Simulation summary

Task: estimate the r2SCAN+rVV10 result for Na4PuSb3Te8 [R-3m].
Answer: volume 31.5 Å³/atom

Task: estimate the r²SCAN result for the 119Sn Mössbauer spectrum of Mg3Pt12Sn [P4/mmm].
Answer: isomeric shift of Sn referred to CaSnO3 or SnO2 1.50 mm/s, Mössbauer quadrupole splitting of tin -0.17 mm/s, principal component of the electric field gradient at the tin site 2.10 ×10²¹ V/m² and Sn quadrupolar asymmetry parameter ηQ 0.00